At the BLYP level, CoNi in Imma, orthorhombic (remark: doubtful: it includes the strain energy of another functional's geometry) shows an energy relative to the ordered R-3m structure of -0.620 meV atom⁻¹.

At the GFN1-xTB (tight binding) level, Ag₂ClBr in Fd-3m, cubic shows an energy relative to the ordered R-3m structure of 0.303 meV atom⁻¹.

At the r²SCAN level, FeRu in Fd-3m, cubic (remark: not the ground state; doubtful: it includes the strain energy of another functional's geometry) shows an energy relative to the ordered R-3m structure of -2.404 meV atom⁻¹.

At the GGA-PBE level, HfZrC₂ in Imma, orthorhombic (remark: doubtful: it includes the strain energy of another functional's geometry) shows an energy relative to the ordered R-3m structure of 0.471 meV atom⁻¹.

At the GGA-PBEsol level, RhCo in P4/mmm (remark: doubtful: it includes the strain energy of another functional's geometry) shows an energy relative to the ordered R-3m structure of 11.43 meV atom⁻¹.

According to WC, Sn₂SSe in Fd-3m, cubic (remark: doubtful: it includes the strain energy of another functional's geometry) has an energy relative to the ordered R-3m structure of -0.003 meV atom⁻¹.

According to GGA-PBEsol, Tl2ClBr in P4/mmm has an energy relative to the ordered R-3m structure of 6.697 meV atom⁻¹.

At the optB88-vdW level, CoAl in Imma, orthorhombic (remark: doubtful: it includes the strain energy of another functional's geometry) shows an energy relative to the ordered R-3m structure of -34.08 meV atom⁻¹.